Computed values

crystal, space group, system, method, remark, result
α-alumina, R-3c, "defect pair of a germanium-on-aluminum substitution and a carbon-on-oxygen substitution, charge +1, spin 1, about C1 symmetry, nucleus: C with 1 Ge at 1.86 Å and 3 Al at 1.98 to 2.19 Å, part of the defect and with the most spin", HSE06 hybrid DFT, -, A_iso(¹³C) 31.6 MHz; ¹³C anisotropic hyperfine parameter b (A∥ = a + 2b) -35.4 MHz; spin density integrated over the atom's Voronoi cell 1.442 electrons; s-orbital spin population in the atom's PAW sphere 0.036 electrons; site-projected net spin of p character (PAW sphere) 0.774 electrons
bare (100)-oriented TiC surface, -, "ordered monolayer of the carboxylic acid C5H10O2 (R-COOH → RCOO* + ½ H2, R = butyl)", optB88-vdW on rev-vdW-DF2 geometries, this kind of calculation missed its lab check, "grafting density giving the lowest per-molecule energy (of 3.57, 4.29 and 5.36) 3.57 molecules/nm²"
"MgCp2 adsorbed on fluorinated rutile SnO2(110), with 4.7 terminal F and 4.7 bridging F per nm²", -, "coverage 0.78 per nm², intact", r2SCAN+rVV10, "not checked against measurements; partly dissociated, with a bond stretched by over 18%; the gap nearly closes, so it's sensitive to the cell and method; depends on the slab's thickness; at best metastable, as a reacted form is lower in r2SCAN+rVV10", adsorption energy (negative if bound) -2.07 eV
hafnium silicate, I41/amd, "defect pair of a missing oxygen atom and a lanthanum-on-hafnium substitution, charge 0, spin 1/2, about Cs symmetry, nucleus: Hf with 8 O at 2.09 to 2.27 Å, 3.62 Å from the atom with the most spin", DD-PBE0 on HSE06 geometries, this charge is never the stable one, spin density integrated over the atom's Voronoi cell 0.009 electrons